Simulation summary

[r2SCAN+rVV10 with PBEsol's Born charges and ε∞] rutile TiO2 with 1 Al for Ti and 1 Ta for Ti in 8 formula units, lowest arrangement found, (110) film clamped to the lattice of SnO2, space group Cm, the ideal rutile cell's axes a ≤ b, single domain at 0 K and fixed strain (remark: this method missed its lab check; functionals give different space groups; for one orientation of the dopants; the cell is polar, so this may be a frozen ferroelectric's response; undoped rutile TiO2 comes out much too soft): out-of-plane dielectric constant between fields of ±1 MV/cm = 75.0, out-of-plane ΔP at 1 MV/cm = 6.55 μC/cm², out-of-plane Wst at 1 MV/cm = 3.25 J/cm³
[GGA-PBEsol] rutile TiO2, (111) film at +3% biaxial strain, space group Cc, the ideal rutile cell's axes a ≤ b, single domain at 0 K and fixed strain (remark: the same calculation in r2SCAN+rVV10 missed its lab check; functionals disagree on how polar it is; the cell is polar, so this may be a frozen ferroelectric's response; undoped rutile TiO2 comes out much too soft): out-of-plane dielectric constant between fields of ±1 MV/cm = 225, field-induced polarization perpendicular to the film at 1 MV/cm, for the stiffer field polarity = 16.55 μC/cm², volumetric energy storage density (ESD) at 1 MV/cm across the film thickness in the stiffer bias polarity = 7.55 J/cm³
[r2SCAN+rVV10 with PBEsol's Born charges and ε∞] perovskite SrTiO3 with 1 Al for Ti and 1 F for O in 8 formula units, lowest arrangement found, stress-free, space group P1, pseudocubic axes a ≤ b ≤ c, single domain at 0 K and fixed strain (remark: this method missed its lab check; the cell is polar, so this may be a frozen ferroelectric's response; its symmetry isn't settled; omits the quantum motion that keeps real SrTiO3 non-polar): large-signal permittivity along a over ±1 MV/cm = 131, polarization change ΔP along a under 1 MV/cm applied in the dielectrically stiffer sense = 11.16 μC/cm², stored energy density at 1 MV/cm along a (stiffer field polarity) = 4.59 J/cm³, field-induced polarization along a at 1 MV/cm (softer sense) = 11.95 μC/cm², dielectric energy density under 1 MV/cm applied in the more polarizable sense along a = 4.79 J/cm³
[LDA] rutile-type TiO2–ZrO2 superlattice with (001) interfaces, 1 and 1 cation planes in turn, stress-free, space group Cmc21, the ideal rutile cell's axes a ≤ b, single domain at 0 K and fixed strain (remark: the same calculation in r2SCAN+rVV10 missed its lab check; the cell is polar, so this may be a frozen ferroelectric's response; undoped rutile TiO2 comes out much too soft): mean out-of-plane relative permittivity over a field sweep of ±1 MV cm⁻¹ = 46.1, polarization induced by 1 MV/cm (normal to the layers, in the stiffer sense) = 3.86 μC/cm², energy density stored at 1 MV/cm (normal to the layers, in the stiffer sense) = 1.93 J/cm³, polarization induced by 1 MV/cm (normal to the layers, in the softer sense) = 4.13 μC/cm², energy density stored at 1 MV/cm (normal to the layers, in the softer sense) = 2.11 J/cm³
[LDA] Zr-substituted Ruddlesden-Popper Sr2TiO4 (2 Zr on Ti sites per 4 f.u.), lowest arrangement found, stress-free, space group P21/c, the ideal Ruddlesden-Popper cell's axes a ≤ b, single domain at 0 K and fixed strain (remark: the same calculation in r2SCAN+rVV10 missed its lab check): secant permittivity along b between ±1 MV/cm = 36.2, b-axis polarisation at 1 MV/cm relative to zero field = 3.12 μC/cm², stored energy density ∫E dP from 0 to 1 MV/cm along b = 1.56 J/cm³
[LDA] rutile-structured TiO2 with Ti-site Ge substitution (5 in 8 f.u.), one quasi-random cell, stress-free, space group Immm, the ideal rutile cell's axes a ≤ b, single domain at 0 K and fixed strain (remark: the same calculation in r2SCAN+rVV10 missed its lab check; undoped rutile TiO2 comes out much too soft): secant permittivity along b between ±1 MV/cm = 37.9, b-axis polarisation at 1 MV/cm relative to zero field = 3.26 μC/cm², stored energy density ∫E dP from 0 to 1 MV/cm along b = 1.61 J/cm³
[GGA-PBEsol] Ruddlesden-Popper Ba2HfO4, (001) film at +2% biaxial strain, space group P42/ncm, the ideal Ruddlesden-Popper cell's axes a ≤ b, single domain at 0 K and fixed strain (remark: not checked against measurements; functionals give different space groups): out-of-plane dielectric constant between fields of ±1 MV/cm = 17.9, out-of-plane ΔP at 1 MV/cm = 1.49 μC/cm², out-of-plane Wst at 1 MV/cm = 0.75 J/cm³
[LDA] perovskite-phase CaTiO3 with 1 calcium substituted for titanium and 1 oxygen vacancy for every 8 formula units, lowest-energy configuration found, zero stress, space group P1, pseudocubic axes a ≤ b ≤ c, single-domain response at 0 K and constant strain (remark: the same calculation in r2SCAN+rVV10 missed its lab check; the cell is polar, so this may be a frozen ferroelectric's response; r2SCAN+rVV10 overestimates undoped CaTiO3's permittivity): secant permittivity along b between ±1 MV/cm = 100, polarisation response to a 1 MV/cm field along b, in the less polarisable sense = 7.44 μC/cm², stored energy density at 1 MV/cm along the b axis for the stiffer field polarity = 3.54 J/cm³, induced dipole moment per unit volume at 1 MV/cm along the dielectrically softer sense of b = 10.10 μC/cm², energy stored per unit volume in a 1 MV/cm field along the softer of the ±b directions = 5.30 J/cm³
[r2SCAN+rVV10 with PBEsol's Born charges and ε∞] perovskite-phase BaTiO3 with 2 tantalum substituted for titanium and 1 barium vacancy for every 8 formula units, energetically preferred among the configurations studied, no residual stress, space group No. 8 (Cm), a ≤ b ≤ c (pseudocubic), monodomain at 0 K with strain held fixed (remark: this method missed its lab check; the cell is polar, so this may be a frozen ferroelectric's response): secant permittivity along b between ±1 MV/cm = 98.4, polarisation response to a 1 MV/cm field along b, in the less polarisable sense = 6.37 μC/cm², stored energy density at 1 MV/cm along the b axis for the stiffer field polarity = 2.78 J/cm³, induced dipole moment per unit volume at 1 MV/cm along the dielectrically softer sense of b = 10.88 μC/cm², energy stored per unit volume in a 1 MV/cm field along the softer of the ±b directions = 5.28 J/cm³
[r2SCAN+rVV10 with PBEsol's Born charges and ε∞] anatase cell of 8 TiO2 units with 1 La and 1 Sb occupying Ti positions, most stable of the configurations tested, unstressed P1 structure, axes as in ideal anatase with a ≤ b, single-domain constant-strain values at 0 K (remark: this method missed its lab check; the cell is polar, so this may be a frozen ferroelectric's response): secant permittivity along b between ±1 MV/cm = 67.5, polarisation response to a 1 MV/cm field along b, in the less polarisable sense = 4.29 μC/cm², stored energy density at 1 MV/cm along the b axis for the stiffer field polarity = 1.85 J/cm³, induced dipole moment per unit volume at 1 MV/cm along the dielectrically softer sense of b = 7.48 μC/cm², energy stored per unit volume in a 1 MV/cm field along the softer of the ±b directions = 2.67 J/cm³
[GGA-PBEsol] perovskite superlattice with SrTiO3 and LaScO3 layered parallel to the (110) plane, 1 and 1 cation planes in turn, stress-free, space group P21, pseudocubic axes a ≤ b, single domain at 0 K and fixed strain (remark: the same calculation in r2SCAN+rVV10 missed its lab check; the cell is polar, so this may be a frozen ferroelectric's response; omits the quantum motion that keeps real SrTiO3 non-polar): mean out-of-plane relative permittivity over a field sweep of ±1 MV cm⁻¹ = 55.8, polarization change ΔP⊥ under 1 MV/cm applied normal to the layers = 4.86 μC/cm², Wst (1 MV/cm, E ⊥ layers) = 2.41 J/cm³
[LDA] rutile TiO2 with 2 La for Ti and 1 O vacancy in 8 formula units, lowest arrangement found, (001) film at -2% biaxial strain, space group P1, the ideal rutile cell's axes a ≤ b, single domain at 0 K and fixed strain (remark: the same calculation in r2SCAN+rVV10 missed its lab check; the rutile cell is partly reconstructed; undoped rutile TiO2 comes out much too soft): out-of-plane dielectric constant between fields of ±1 MV/cm = 24.0, field-induced polarization perpendicular to the film at 1 MV/cm, for the stiffer field polarity = 2.03 μC/cm², volumetric energy storage density (ESD) at 1 MV/cm across the film thickness in the stiffer bias polarity = 1.01 J/cm³
[LDA] rutile-type TiO2 with 2 substitutional Al on the Ti sublattice and 1 vacancy on the O sublattice per 8-formula-unit cell, lowest-energy arrangement considered, 0% biaxial epitaxial strain, (110) film, space group Cm, ideal rutile axes ordered a ≤ b, single-domain state at 0 K with strain held fixed (remark: the same calculation in r2SCAN+rVV10 missed its lab check; undoped rutile TiO2 comes out much too soft): out-of-plane dielectric constant between fields of ±1 MV/cm = 35.8, field-induced polarization perpendicular to the film at 1 MV/cm, for the stiffer field polarity = 2.77 μC/cm², volumetric energy storage density (ESD) at 1 MV/cm across the film thickness in the stiffer bias polarity = 1.35 J/cm³
[r2SCAN+rVV10 with PBEsol's Born charges and ε∞] perovskite modification of CdSnO3, stress-free Pnma structure, pseudocubic axes a ≤ b ≤ c, single domain, 0 K, constant strain (remark: not checked against measurements): c-axis relative permittivity between −1 and +1 MV/cm = 43.3, polarization change ΔP along c under an applied field of 1 MV/cm = 3.74 μC/cm², c-axis energy storage density (ESD) at 1 MV/cm = 1.81 J/cm³
[LDA] Zr-doped SrTiO3 perovskite (1 Zr replacing Ti per 4 f.u.), (001)-oriented film clamped to a SrMoO3 substrate lattice, P1 phase, pseudocubic axes with a ≤ b, monodomain at 0 K and fixed strain (remark: the same calculation in r2SCAN+rVV10 missed its lab check; for one orientation of the dopants; seems to include a switch that may be irreversible; the cell is polar, so this may be a frozen ferroelectric's response; omits the quantum motion that keeps real SrTiO3 non-polar): out-of-plane dielectric constant between fields of ±1 MV/cm = 200, field-induced polarization perpendicular to the film at 1 MV/cm, for the stiffer field polarity = 4.49 μC/cm², volumetric energy storage density (ESD) at 1 MV/cm across the film thickness in the stiffer bias polarity = 2.17 J/cm³
[r2SCAN+rVV10 with PBEsol's Born charges and ε∞] rutile TiO2 with 2 Si for Ti in 8 formula units, one quasi-random cell, stress-free, space group Cm, the ideal rutile cell's axes a ≤ b, single domain at 0 K and fixed strain (remark: this method missed its lab check; the cell is polar, so this may be a frozen ferroelectric's response; undoped rutile TiO2 comes out much too soft): secant permittivity along b between ±1 MV/cm = 79.3, polarisation response to a 1 MV/cm field along b, in the less polarisable sense = 6.71 μC/cm², stored energy density at 1 MV/cm along the b axis for the stiffer field polarity = 3.18 J/cm³, induced dipole moment per unit volume at 1 MV/cm along the dielectrically softer sense of b = 7.16 μC/cm², energy stored per unit volume in a 1 MV/cm field along the softer of the ±b directions = 3.47 J/cm³
[LDA] TiO2 (structure type: anatase), (001) film strained 50% of the way to the lattice of SrRuO3, space group I41/amd, the ideal anatase cell's axes a ≤ b, single domain at 0 K and fixed strain (remark: the same calculation in r2SCAN+rVV10 missed its lab check): out-of-plane dielectric constant between fields of ±1 MV/cm = 26.7, out-of-plane ΔP at 1 MV/cm = 2.27 μC/cm², out-of-plane Wst at 1 MV/cm = 1.13 J/cm³
[LDA] anatase cell of 8 TiO2 units with 1 Ga and 1 Sb occupying Ti positions, energetically most favorable arrangement found, stress-free cell (P-42m), referred to ideal anatase axes with a ≤ b, mechanically clamped single-domain response at 0 K (remark: the same calculation in r2SCAN+rVV10 missed its lab check): secant permittivity along b between ±1 MV/cm = 36.8, b-axis polarisation at 1 MV/cm relative to zero field = 3.17 μC/cm², stored energy density ∫E dP from 0 to 1 MV/cm along b = 1.58 J/cm³
[r2SCAN+rVV10 with PBEsol's Born charges and ε∞] perovskite SrTiO3 with 1 Ba for Sr in 4 formula units, (110) film at +2% biaxial strain, space group Pm, pseudocubic axes a ≤ b, single domain at 0 K and fixed strain (remark: this method missed its lab check; for one orientation of the dopants; the field probably drives it into or near another form; the cell is polar, so this may be a frozen ferroelectric's response; omits the quantum motion that keeps real SrTiO3 non-polar): out-of-plane dielectric constant between fields of ±1 MV/cm = 283, out-of-plane ΔP at 1 MV/cm = 24.96 μC/cm², out-of-plane Wst at 1 MV/cm = 12.35 J/cm³
[LDA] rutile TiO2 with 2 Al for Ti and 1 O vacancy in 16 formula units, lowest arrangement found, (100) film at +2% biaxial strain, space group P1, the ideal rutile cell's axes, single domain at 0 K and fixed strain (remark: the same calculation in r2SCAN+rVV10 missed its lab check; the rutile cell can't hold a distortion that may lower it; the cell is polar, so this may be a frozen ferroelectric's response; undoped rutile TiO2 comes out much too soft): out-of-plane dielectric constant between fields of ±1 MV/cm = 75.6, field-induced polarization perpendicular to the film at 1 MV/cm, for the stiffer field polarity = 6.47 μC/cm², volumetric energy storage density (ESD) at 1 MV/cm across the film thickness in the stiffer bias polarity = 3.21 J/cm³
[r2SCAN+rVV10 with PBEsol's Born charges and ε∞] Si-doped CaTiO3 perovskite (1 Si replacing Ti per 8 f.u.), unstressed P-1 cell, pseudocubic setting a ≤ b ≤ c, monodomain, constant strain, 0 K (remark: this method missed its lab check; r2SCAN+rVV10 overestimates undoped CaTiO3's permittivity): c-axis relative permittivity between −1 and +1 MV/cm = 129, polarization change ΔP along c under an applied field of 1 MV/cm = 11.32 μC/cm², c-axis energy storage density (ESD) at 1 MV/cm = 4.74 J/cm³
[r2SCAN+rVV10 with PBEsol's Born charges and ε∞] Ruddlesden–Popper (RP) compound Ca2ZrO4, (001) film at 0% biaxial strain, space group Pbca, the ideal Ruddlesden-Popper cell's axes a ≤ b, single domain at 0 K and fixed strain (remark: not checked against measurements): out-of-plane dielectric constant between fields of ±1 MV/cm = 14.7, out-of-plane ΔP at 1 MV/cm = 1.21 μC/cm², out-of-plane Wst at 1 MV/cm = 0.60 J/cm³
[LDA] rutile-type TiO2 with 2 In and 1 W substituted on the Ti sublattice per 8-formula-unit cell, most stable configuration found, fully relaxed cell, orthorhombic Imm2, parent rutile axes with a ≤ b, monodomain, constant strain, T = 0 K (remark: the same calculation in r2SCAN+rVV10 missed its lab check; the cell is polar, so this may be a frozen ferroelectric's response; undoped rutile TiO2 comes out much too soft): secant permittivity along b between ±1 MV/cm = 80.0, polarisation response to a 1 MV/cm field along b, in the less polarisable sense = 6.98 μC/cm², stored energy density at 1 MV/cm along the b axis for the stiffer field polarity = 3.10 J/cm³, induced dipole moment per unit volume at 1 MV/cm along the dielectrically softer sense of b = 7.01 μC/cm², energy stored per unit volume in a 1 MV/cm field along the softer of the ±b directions = 3.12 J/cm³
[LDA] perovskite CaTiO3 with 7 Sn for Ti in 8 formula units, one quasi-random cell, stress-free, space group P-1, pseudocubic axes a ≤ b ≤ c, single domain at 0 K and fixed strain (remark: not checked against measurements; r2SCAN+rVV10 overestimates undoped CaTiO3's permittivity): large-signal permittivity along a over ±1 MV/cm = 26.5, ΔPa at E = 1 MV/cm = 2.26 μC/cm², volumetric energy density on charging to 1 MV cm⁻¹ along a = 1.13 J/cm³